Relaxed structures from a DFT study of the reaction N-Zr(NEtMe)3* + N2H4 → N-Zr(NEtMe)2(NHNH2)* + HNEtMe (co-reactant's ligand exchange; following N-H* + Zr(NEtMe)4 → N-Zr(NEtMe)3* + HNEtMe; the grafted Zr is bonded to one NH and one NH2 of the surface) on β-Si3N4(0001) with 6.0 NH2 and 6.0 NH per nm²

They can include metastable forms, forms that only their symmetry keeps from distorting, and reference structures, such as a clean host or a free molecule. Many lattices were held, and may come from another functional. Learned potentials proposed many of the starting structures, and made any amorphous part.

A slab (9 C, 72 H, 74 N, 45 Si and 1 Zr atoms), relaxed in r2SCAN+rVV10 with the first 60 atoms held:
201
Lattice="13.1581 0 0 -6.5791 11.3953 0 0 0 27.5" pbc="T T F"
H 10.907 0.976 6
H 6.859 1.361 6
H 1.971 1.461 6
H 4.328 4.775 6
H 0.28 5.159 6
H 8.55 5.26 6
H -2.251 8.573 6
H 6.859 8.958 6
H 1.971 9.058 6
H 4.546 1.866 6.36
H -0.657 2.727 6.36
H 9.268 3.005 6.359
H -2.033 5.664 6.36
H 5.922 6.525 6.36
H 2.69 6.803 6.359
H 4.546 9.463 6.36
H -0.657 10.323 6.36
H -3.89 10.602 6.359
N 8.772 0 7.197
Si 10.487 0.212 7.197
Si 7.731 1.378 7.197
Si 1.52 2.207 7.197
N -0.203 2.392 7.197
N 4.609 2.426 7.197
N 8.752 2.779 7.197
N 2.193 3.798 7.197
Si 3.908 4.011 7.197
Si 1.152 5.177 7.197
Si 8.099 6.006 7.197
N -1.97 6.225 7.197
N 6.376 6.19 7.197
N 2.173 6.577 7.197
N -4.386 7.597 7.197
Si -2.672 7.809 7.197
Si 7.731 8.975 7.197
Si 1.52 9.804 7.197
N -0.203 9.989 7.197
N 4.609 10.023 7.197
N -4.406 10.375 7.197
N 4.386 0 8.649
N 10.985 1.02 8.649
N 1.97 1.372 8.649
N 6.782 1.406 8.649
Si 5.059 1.591 8.649
Si -1.152 2.42 8.649
Si 9.251 3.586 8.649
N -2.193 3.798 8.649
N 4.406 4.818 8.649
N 0.203 5.205 8.649
N 8.549 5.171 8.649
Si -1.52 5.39 8.649
Si 5.427 6.218 8.649
Si 2.672 7.384 8.649
N 4.386 7.597 8.649
N -2.173 8.617 8.649
N 1.97 8.969 8.649
N 6.782 9.003 8.649
Si 5.059 9.188 8.649
Si -1.152 10.017 8.649
Si -3.908 11.183 8.649
N 8.771 0 10.133
Si 10.493 0.202 10.1
Si 7.737 1.391 10.102
Si 1.505 2.208 10.105
N -0.219 2.396 10.094
N 4.617 2.413 10.095
N 8.758 2.793 10.095
N 2.195 3.799 10.141
Si 3.915 3.999 10.104
Si 1.155 5.188 10.114
Si 8.086 6.008 10.1
N -1.956 6.209 10.099
N 6.362 6.193 10.088
N 2.18 6.589 10.094
N -4.384 7.597 10.132
Si -2.66 7.794 10.101
Si 7.739 8.988 10.099
Si 1.506 9.804 10.1
N -0.217 9.989 10.092
N 4.616 10.011 10.093
N -4.4 10.389 10.091
Si 5.416 6.216 11.542
Si -1.164 10.004 11.55
Si -3.913 11.201 11.549
N 10.993 1.003 11.551
N 1.945 1.375 11.559
N 6.793 1.424 11.557
Si 5.073 1.58 11.554
Si -1.166 2.414 11.554
Si 9.244 3.603 11.556
N 10.961 3.802 11.646
N 4.426 4.796 11.561
N 0.227 5.221 11.582
N 8.523 5.174 11.555
Si -1.494 5.384 11.565
Si 2.665 7.396 11.553
N 4.383 7.6 11.639
N -2.158 8.593 11.553
N 1.95 8.97 11.555
N 6.795 9.023 11.553
Si 5.075 9.187 11.552
N -2.194 11.391 11.633
N -0.163 2.439 12.932
N 4.542 2.42 12.942
N 8.754 2.727 12.939
N -2.027 6.242 12.948
N 6.429 6.282 12.917
N 2.196 6.506 12.936
N -0.159 10.031 12.93
N 4.558 10.046 12.935
N -4.386 10.312 12.924
Si 10.481 0.228 13.014
Si 7.724 1.365 13.019
Si 1.527 2.2 13.032
Si 3.908 4.007 13.019
Si 8.118 6.021 13.01
Si -2.675 7.825 13.017
Si 7.733 8.966 13.01
Si 1.533 9.816 13.006
Si 1.145 5.153 13.077
N 8.775 0.002 13.177
N 2.208 3.783 13.219
N -4.379 7.603 13.18
H 4.086 1.782 13.598
H 9.522 2.667 13.611
H -0.521 3.076 13.644
H -2.492 5.612 13.605
H 2.942 6.52 13.628
H 6.128 7.019 13.56
H 4.158 9.415 13.629
H -3.625 10.263 13.604
H -0.495 10.716 13.609
H 5.417 5.296 14.175
H 1.72 0.343 14.434
N 10.9 1.132 14.413
N 2.026 1.309 14.418
N 6.721 1.287 14.424
N 4.506 4.891 14.395
N 8.651 5.179 14.415
H -0.584 5.752 14.442
N -2.235 8.74 14.411
N 2.042 8.945 14.423
N 6.731 8.907 14.42
H 6.02 2.01 14.53
H 8.363 4.216 14.528
N 0.235 5.146 14.525
H 1.625 8.02 14.456
H -1.253 8.949 14.536
H 6.076 9.668 14.547
H 11.86 1.377 14.613
H 4.623 4.3 15.211
H 10.408 0.857 15.253
H 7.219 1.125 15.29
H 1.842 1.753 15.313
H 8.573 5.696 15.281
H -2.653 8.415 15.272
H 7.243 8.72 15.274
H 1.842 9.458 15.275
H 3.266 5.726 15.689
H 3.413 3.067 15.754
H 10.211 3.169 16.028
H -2.175 4.745 16.009
H 2.221 6.94 16.019
N 2.548 6.036 16.36
H 0.073 7.434 16.362
Zr 0.597 4.509 16.515
C 10.854 3.842 16.619
C 3.373 2.921 16.833
N -1.021 3.234 16.914
H 11.383 1.271 16.995
H 3.671 1.876 17
H -2.313 7.305 17.181
H -1.633 8.954 17.225
N 2.036 3.203 17.306
H 4.122 3.574 17.317
C -0.162 7.371 17.434
H 10.294 4.145 17.52
H -0.153 1.502 17.626
C 12.013 1.96 17.587
N 3.183 6.175 17.648
H 3.659 7.073 17.7
C -1.56 7.949 17.652
N -0.005 5.991 17.867
H 0.566 8.029 17.955
H 2.419 6.196 18.322
H 1.629 0.781 18.511
C 1.906 2.93 18.731
H -1.803 8.024 18.713
C 11.42 2.017 18.997
H 10.391 2.386 18.987
H 0.883 3.183 19.034
H 3.241 1.237 19.073
C 2.18 1.483 19.144
C -0.43 5.792 19.237
H 2.579 3.59 19.311
H 11.409 1.018 19.445
H -1.521 5.842 19.369
H -1.156 2.674 19.649
H -0.109 4.814 19.6
H 0.012 6.548 19.91
H 1.874 1.323 20.182

A slab (9 C, 72 H, 74 N, 45 Si and 1 Zr atoms), relaxed in r2SCAN+rVV10 with the first 60 atoms held:
201
Lattice="13.1581 0 0 -6.5791 11.3953 0 0 0 27.5" pbc="T T F"
H 10.907 0.976 6
H 6.859 1.361 6
H 1.971 1.461 6
H 4.328 4.775 6
H 0.28 5.159 6
H 8.55 5.26 6
H -2.251 8.573 6
H 6.859 8.958 6
H 1.971 9.058 6
H 4.546 1.866 6.36
H -0.657 2.727 6.36
H 9.268 3.005 6.359
H -2.033 5.664 6.36
H 5.922 6.525 6.36
H 2.69 6.803 6.359
H 4.546 9.463 6.36
H -0.657 10.323 6.36
H -3.89 10.602 6.359
N 8.772 0 7.197
Si 10.487 0.212 7.197
Si 7.731 1.378 7.197
Si 1.52 2.207 7.197
N -0.203 2.392 7.197
N 4.609 2.426 7.197
N 8.752 2.779 7.197
N 2.193 3.798 7.197
Si 3.908 4.011 7.197
Si 1.152 5.177 7.197
Si 8.099 6.006 7.197
N -1.97 6.225 7.197
N 6.376 6.19 7.197
N 2.173 6.577 7.197
N -4.386 7.597 7.197
Si -2.672 7.809 7.197
Si 7.731 8.975 7.197
Si 1.52 9.804 7.197
N -0.203 9.989 7.197
N 4.609 10.023 7.197
N -4.406 10.375 7.197
N 4.386 0 8.649
N 10.985 1.02 8.649
N 1.97 1.372 8.649
N 6.782 1.406 8.649
Si 5.059 1.591 8.649
Si -1.152 2.42 8.649
Si 9.251 3.586 8.649
N -2.193 3.798 8.649
N 4.406 4.818 8.649
N 0.203 5.205 8.649
N 8.549 5.171 8.649
Si -1.52 5.39 8.649
Si 5.427 6.218 8.649
Si 2.672 7.384 8.649
N 4.386 7.597 8.649
N -2.173 8.617 8.649
N 1.97 8.969 8.649
N 6.782 9.003 8.649
Si 5.059 9.188 8.649
Si -1.152 10.017 8.649
Si -3.908 11.183 8.649
Si 10.491 0.195 10.094
Si 7.741 1.387 10.098
Si 1.509 2.213 10.097
N -0.218 2.391 10.088
N 4.611 2.41 10.095
N 8.755 2.795 10.095
N 2.192 3.801 10.121
Si 3.912 4.002 10.097
Si 1.156 5.191 10.112
Si 8.086 6.014 10.098
N -1.957 6.213 10.1
N 6.363 6.201 10.089
N 2.178 6.593 10.1
N -4.385 7.603 10.13
Si -2.663 7.797 10.103
Si 7.737 8.992 10.105
Si 1.505 9.802 10.102
N -0.219 9.988 10.094
N 4.617 10.007 10.095
N -4.402 10.397 10.102
N 2.193 11.392 10.124
N 10.979 1.007 11.54
N 6.797 1.404 11.55
Si 5.078 1.577 11.544
Si -1.18 2.413 11.533
N 4.424 4.803 11.536
N 1.959 1.387 11.562
Si 9.241 3.614 11.552
N 10.959 3.807 11.644
N 0.222 5.218 11.574
N 8.538 5.19 11.554
Si -1.494 5.392 11.568
Si 5.419 6.212 11.551
Si 2.657 7.396 11.569
N -2.168 8.6 11.557
N 1.947 8.974 11.559
N 6.797 9.029 11.563
Si 5.074 9.182 11.559
Si -1.164 10.003 11.553
Si -3.916 11.204 11.566
N -2.195 11.39 11.647
N 4.379 7.596 11.654
N -0.177 2.422 12.905
N 4.589 2.457 12.918
N 8.74 2.742 12.935
N 6.436 6.243 12.922
N -0.16 10.018 12.937
N 4.56 10.056 12.934
Si 10.473 0.231 13.002
Si 7.726 1.37 13.01
Si 1.513 2.267 12.981
Si 3.938 4.035 13.011
Si 8.124 6.032 13.012
N -1.999 6.257 12.959
N 2.148 6.54 12.968
Si -2.67 7.831 13.026
Si 7.724 8.983 13.032
Si 1.534 9.81 13.018
N -4.426 10.37 12.97
N 2.239 3.813 13.113
Si 1.138 5.153 13.069
N 8.766 0.004 13.17
N -4.377 7.622 13.181
H 9.505 2.677 13.61
H -0.516 3.101 13.589
H -2.43 5.63 13.641
H 2.924 6.494 13.63
H 6.084 6.908 13.612
H 4.146 9.427 13.623
H -0.528 10.663 13.634
H -3.673 10.316 13.659
H 4.608 1.889 13.756
N 10.87 1.145 14.397
N 6.744 1.34 14.45
N 4.412 4.87 14.406
N 8.679 5.198 14.427
N -2.235 8.749 14.429
N 6.72 8.895 14.434
N 2.09 8.989 14.433
H 8.373 4.238 14.528
N 0.3 4.883 14.538
H 11.808 1.446 14.621
N 1.691 1.679 14.635
H 5.357 5.179 14.559
H 1.768 8.042 14.577
H -1.245 8.902 14.576
H 6.041 9.629 14.58
H 6.32 2.221 14.716
H -0.497 5.491 14.713
H 1.164 0.826 14.814
H 2.638 1.495 14.954
H 10.362 0.876 15.227
H 7.245 0.961 15.245
H 3.789 4.947 15.21
H 8.523 5.718 15.282
H -2.673 8.401 15.272
H 7.195 8.648 15.292
H 2.072 9.532 15.287
H 4.08 2.917 15.986
H -2.08 3.995 15.989
H 2.354 6.147 15.982
Zr 1.008 3.636 16.18
H -0.438 7.08 16.419
H 10.339 2.501 16.54
N 2.409 5.287 16.524
H -2.646 6.007 16.501
H 4.029 1.255 16.622
N -0.727 2.623 16.835
C 11.118 3.239 16.779
H 11.768 0.624 16.85
C 3.838 2.316 16.871
N 2.481 2.569 17.307
H -2.779 7.591 17.291
H 0.243 0.887 17.434
C -2.319 6.601 17.357
C -0.807 6.744 17.395
C 12.392 1.309 17.455
N 3.458 5.497 17.503
H 4.585 2.578 17.643
H 0.914 5.719 17.572
H 10.816 3.722 17.72
N -0.082 5.508 17.729
H 3.708 4.566 17.824
H -0.544 7.526 18.128
H -4.594 11.386 18.174
H 3.069 5.957 18.331
H -2.704 6.133 18.267
C 2.259 2.098 18.661
H 3.597 0.378 18.784
C 2.534 0.61 18.891
C 11.852 1.276 18.886
H 10.804 1.587 18.922
H 1.222 2.312 18.939
C -0.27 5.086 19.115
H 11.91 0.261 19.292
H -1.241 4.605 19.257
H 2.889 2.67 19.374
H 0.499 4.355 19.376
H -0.741 1.941 19.545
H -0.197 5.93 19.818
H 2.231 0.318 19.9

A slab (9 C, 72 H, 74 N, 45 Si and 1 Zr atoms), relaxed in r2SCAN+rVV10 with the first 60 atoms held:
201
Lattice="13.1581 0 0 -6.5791 11.3953 0 0 0 27.5" pbc="T T F"
H 10.907 0.976 6
H 6.859 1.361 6
H 1.971 1.461 6
H 4.328 4.775 6
H 0.28 5.159 6
H 8.55 5.26 6
H -2.251 8.573 6
H 6.859 8.958 6
H 1.971 9.058 6
H 4.546 1.866 6.36
H -0.657 2.727 6.36
H 9.268 3.005 6.359
H -2.033 5.664 6.36
H 5.922 6.525 6.36
H 2.69 6.803 6.359
H 4.546 9.463 6.36
H -0.657 10.323 6.36
H -3.89 10.602 6.359
N 8.772 0 7.197
Si 10.487 0.212 7.197
Si 7.731 1.378 7.197
Si 1.52 2.207 7.197
N -0.203 2.392 7.197
N 4.609 2.426 7.197
N 8.752 2.779 7.197
N 2.193 3.798 7.197
Si 3.908 4.011 7.197
Si 1.152 5.177 7.197
Si 8.099 6.006 7.197
N -1.97 6.225 7.197
N 6.376 6.19 7.197
N 2.173 6.577 7.197
N -4.386 7.597 7.197
Si -2.672 7.809 7.197
Si 7.731 8.975 7.197
Si 1.52 9.804 7.197
N -0.203 9.989 7.197
N 4.609 10.023 7.197
N -4.406 10.375 7.197
N 4.386 0 8.649
N 10.985 1.02 8.649
N 1.97 1.372 8.649
N 6.782 1.406 8.649
Si 5.059 1.591 8.649
Si -1.152 2.42 8.649
Si 9.251 3.586 8.649
N -2.193 3.798 8.649
N 4.406 4.818 8.649
N 0.203 5.205 8.649
N 8.549 5.171 8.649
Si -1.52 5.39 8.649
Si 5.427 6.218 8.649
Si 2.672 7.384 8.649
N 4.386 7.597 8.649
N -2.173 8.617 8.649
N 1.97 8.969 8.649
N 6.782 9.003 8.649
Si 5.059 9.188 8.649
Si -1.152 10.017 8.649
Si -3.908 11.183 8.649
N 8.773 0 10.131
Si 10.493 0.201 10.097
Si 7.739 1.39 10.101
Si 1.507 2.211 10.098
N -0.22 2.394 10.095
N 4.615 2.413 10.092
N 8.763 2.793 10.097
N 2.19 3.8 10.124
Si 3.911 3.999 10.1
Si 1.156 5.19 10.112
Si 8.085 6.008 10.101
N -1.96 6.21 10.098
N 6.362 6.192 10.095
N 2.179 6.592 10.094
N -4.386 7.597 10.131
Si -2.665 7.796 10.1
Si 7.736 8.987 10.102
Si 1.505 9.804 10.1
N -0.22 9.992 10.093
N 4.617 10.011 10.094
N -4.4 10.387 10.093
N 1.952 1.374 11.545
N 4.415 4.8 11.547
N 4.38 0.004 11.644
N 10.99 1.008 11.552
N 6.793 1.421 11.552
Si 5.073 1.591 11.553
Si -1.156 2.411 11.558
Si 9.249 3.603 11.557
N 0.222 5.222 11.576
N 8.537 5.177 11.558
Si -1.492 5.392 11.563
Si 5.412 6.204 11.555
Si 2.662 7.398 11.559
N 4.383 7.596 11.646
N -2.17 8.602 11.551
N 1.946 8.974 11.554
N 6.789 9.018 11.555
Si 5.07 9.181 11.555
Si -1.17 10.011 11.55
Si -3.916 11.198 11.554
N -2.188 3.802 11.668
N -0.143 2.417 12.944
N 4.588 2.461 12.937
N 8.747 2.73 12.941
N 6.418 6.205 12.939
N -2.026 6.257 12.947
N 2.179 6.528 12.943
N -0.172 10.022 12.932
N 4.545 10.046 12.936
N -4.419 10.328 12.938
Si 10.452 0.22 12.994
Si 7.71 1.368 13.019
Si 1.564 2.214 13.006
Si 3.912 4.03 13.019
Si 8.109 6.015 13.012
Si -2.689 7.839 13.016
Si 7.714 8.963 13.019
Si 1.519 9.809 13.01
N 2.211 3.795 13.145
Si 1.157 5.16 13.064
N 8.756 0.004 13.17
N 8.767 7.602 13.176
H 4.17 1.83 13.623
H 9.5 2.675 13.625
H -0.43 3.165 13.579
H -2.523 5.629 13.578
H 2.946 6.484 13.616
H 6.061 6.857 13.637
H 4.105 9.41 13.604
H -3.662 10.287 13.622
H -0.515 10.694 13.619
N 10.941 1.122 14.403
N 6.723 1.296 14.433
H 11.945 1.281 14.37
N 2.145 1.397 14.407
N 4.304 4.921 14.431
N 8.673 5.187 14.441
H -0.582 5.71 14.382
N -2.264 8.758 14.414
N 6.709 8.875 14.423
N 2.069 8.981 14.413
H 8.313 4.244 14.548
N 0.23 5.097 14.502
H 1.749 8.029 14.532
H 1.838 0.457 14.608
H 6.054 2.036 14.593
H -1.282 8.94 14.573
H 6.026 9.607 14.558
H 5.264 5.095 14.682
H 2.245 1.959 15.242
H 3.698 4.745 15.231
H 10.706 0.627 15.258
H 7.204 1.029 15.282
H 11.288 3.13 15.309
H 8.498 5.721 15.287
H -2.722 8.456 15.264
H 7.198 8.655 15.281
H 2.001 9.498 15.28
H -2.492 4.616 15.454
H 3.066 7.021 15.754
H -0.109 1.421 15.869
N -1.947 3.917 15.965
H -1.362 6.753 16.156
Zr 0.426 4.533 16.546
H 9.778 2.75 16.78
C 2.857 7.068 16.823
H -6.06 10.693 16.83
H 4.217 3.35 16.925
C -0.112 1.357 16.961
H 1.79 7.267 16.967
H 1.856 0.424 17.108
N 10.38 3.516 17.079
N 2.504 4.604 17.081
H 4.347 5.607 17.246
C -1.212 6.982 17.22
H 3.423 7.912 17.229
H -0.775 7.999 17.245
H 12.014 1.073 17.262
H 2.692 2.515 17.304
C 0.814 0.208 17.362
H -3.249 7.709 17.439
N 0.233 2.661 17.479
C 3.263 3.427 17.478
C 3.281 5.775 17.486
H 11.027 3.135 17.766
N -0.264 6.028 17.774
H -3.02 5.996 17.88
C -2.57 6.992 17.917
H -5.815 11.393 18.433
H 3.528 3.453 18.55
H 3.253 5.881 18.587
C 0.385 2.67 18.922
H -2.478 7.292 18.964
C 0.181 6.376 19.105
H 0.493 7.433 19.155
H 1.252 2.088 19.27
H 0.521 3.692 19.288
H -0.506 2.261 19.433
H 1.047 5.771 19.388
H -0.594 6.228 19.872

A slab (9 C, 72 H, 74 N, 45 Si and 1 Zr atoms), relaxed in r2SCAN+rVV10 with the first 60 atoms held:
201
Lattice="13.1581 0 0 -6.5791 11.3953 0 0 0 27.5" pbc="T T F"
H 10.907 0.976 6
H 6.859 1.361 6
H 1.971 1.461 6
H 4.328 4.775 6
H 0.28 5.159 6
H 8.55 5.26 6
H -2.251 8.573 6
H 6.859 8.958 6
H 1.971 9.058 6
H 4.546 1.866 6.36
H -0.657 2.727 6.36
H 9.268 3.005 6.359
H -2.033 5.664 6.36
H 5.922 6.525 6.36
H 2.69 6.803 6.359
H 4.546 9.463 6.36
H -0.657 10.323 6.36
H -3.89 10.602 6.359
N 8.772 0 7.197
Si 10.487 0.212 7.197
Si 7.731 1.378 7.197
Si 1.52 2.207 7.197
N -0.203 2.392 7.197
N 4.609 2.426 7.197
N 8.752 2.779 7.197
N 2.193 3.798 7.197
Si 3.908 4.011 7.197
Si 1.152 5.177 7.197
Si 8.099 6.006 7.197
N -1.97 6.225 7.197
N 6.376 6.19 7.197
N 2.173 6.577 7.197
N -4.386 7.597 7.197
Si -2.672 7.809 7.197
Si 7.731 8.975 7.197
Si 1.52 9.804 7.197
N -0.203 9.989 7.197
N 4.609 10.023 7.197
N -4.406 10.375 7.197
N 4.386 0 8.649
N 10.985 1.02 8.649
N 1.97 1.372 8.649
N 6.782 1.406 8.649
Si 5.059 1.591 8.649
Si -1.152 2.42 8.649
Si 9.251 3.586 8.649
N -2.193 3.798 8.649
N 4.406 4.818 8.649
N 0.203 5.205 8.649
N 8.549 5.171 8.649
Si -1.52 5.39 8.649
Si 5.427 6.218 8.649
Si 2.672 7.384 8.649
N 4.386 7.597 8.649
N -2.173 8.617 8.649
N 1.97 8.969 8.649
N 6.782 9.003 8.649
Si 5.059 9.188 8.649
Si -1.152 10.017 8.649
Si -3.908 11.183 8.649
N 8.773 0 10.129
Si 10.493 0.2 10.097
Si 7.739 1.39 10.101
Si 1.508 2.212 10.097
N -0.219 2.394 10.094
N 4.615 2.415 10.091
N 8.763 2.793 10.097
N 2.191 3.801 10.124
Si 3.911 4 10.102
Si 1.156 5.19 10.112
Si 8.085 6.008 10.1
N -1.96 6.208 10.1
N 6.361 6.193 10.096
N 2.178 6.592 10.096
N -4.386 7.597 10.132
Si -2.664 7.795 10.1
Si 7.736 8.987 10.102
Si 1.505 9.804 10.1
N -0.22 9.991 10.093
N 4.617 10.011 10.094
N -4.399 10.386 10.092
N 10.989 1.008 11.549
N 1.957 1.373 11.541
N 4.382 0.004 11.643
N 6.793 1.422 11.551
Si 5.074 1.592 11.553
Si -1.154 2.408 11.559
Si 9.25 3.602 11.557
N 4.415 4.802 11.55
N 0.222 5.219 11.577
N 8.538 5.178 11.558
Si -1.492 5.389 11.564
Si 5.411 6.207 11.555
Si 2.658 7.398 11.562
N 4.381 7.597 11.65
N -2.169 8.601 11.552
N 1.947 8.975 11.554
N 6.789 9.017 11.555
Si 5.068 9.183 11.556
Si -1.169 10.011 11.55
Si -3.913 11.198 11.551
N -2.187 3.799 11.671
N -0.137 2.406 12.942
N 4.592 2.463 12.938
N 8.742 2.737 12.944
N 6.416 6.21 12.94
N -2.026 6.256 12.949
N 2.17 6.528 12.948
N -0.17 10.023 12.932
N 4.549 10.052 12.938
N -4.415 10.327 12.935
Si 10.453 0.225 12.995
Si 7.709 1.371 13.018
Si 1.569 2.21 13.003
Si 3.913 4.031 13.022
Si 8.108 6.018 13.008
Si -2.687 7.838 13.016
Si 7.715 8.965 13.017
Si 1.521 9.815 13.009
N 2.214 3.793 13.141
Si 1.155 5.152 13.066
N 8.757 0.009 13.165
N 8.767 7.602 13.18
H 4.168 1.833 13.621
H 9.505 2.663 13.617
H -0.434 3.14 13.588
H -2.51 5.627 13.589
H 2.934 6.489 13.623
H 6.065 6.873 13.632
H 4.112 9.418 13.61
H -3.655 10.282 13.617
H -0.511 10.699 13.617
N 10.921 1.147 14.389
N 6.724 1.295 14.433
H 11.926 1.274 14.424
N 2.169 1.396 14.399
N 4.298 4.919 14.441
H -0.577 5.689 14.402
N -2.26 8.76 14.411
N 6.713 8.883 14.423
N 2.074 8.988 14.411
H 8.279 4.239 14.517
N 0.23 5.067 14.507
N 8.649 5.184 14.451
H 1.742 8.041 14.536
H 1.867 0.452 14.591
H 6.046 2.028 14.59
H -1.279 8.948 14.566
H 6.033 9.62 14.557
H 5.258 5.108 14.683
H 2.237 1.953 15.243
H 3.708 4.72 15.247
H 10.589 0.759 15.266
H 7.21 1.039 15.282
H 11.171 3.068 15.292
H 8.388 5.718 15.276
H -2.717 8.463 15.263
H 7.21 8.676 15.28
H 2.019 9.511 15.276
H -2.523 4.585 15.486
H -0.006 1.229 15.785
H 2.86 6.964 15.792
N -1.993 3.846 15.961
H -1.459 6.626 16.11
Zr 0.382 4.424 16.533
C -0.053 1.202 16.876
C 2.658 7.039 16.86
H -5.971 10.542 16.859
H 9.423 3.569 16.955
H 1.584 7.195 17.005
H 1.923 0.305 17.11
H 4.205 3.405 17.14
N 10.409 3.357 17.094
H 12.067 0.937 17.154
N 2.431 4.576 17.161
C -1.323 6.862 17.174
H -0.831 7.853 17.194
H 3.186 7.921 17.235
H 4.221 5.67 17.326
H -3.296 7.768 17.329
C 0.878 0.085 17.352
N 0.264 2.523 17.368
H 2.7 2.503 17.441
C 3.216 3.445 17.632
C 3.145 5.786 17.553
N -0.453 5.866 17.779
H -3.253 6.049 17.764
C -2.701 6.992 17.824
H 10.724 3.896 17.896
H -5.772 11.319 18.43
H 3.412 3.507 18.718
H 3.099 5.911 18.652
C 0.263 2.58 18.818
H -2.623 7.271 18.878
C -0.025 6.244 19.111
H 0.318 7.292 19.135
H -0.685 2.2 19.236
H 0.381 3.611 19.167
H 1.083 2.004 19.273
H 0.817 5.625 19.433
H -0.818 6.144 19.866
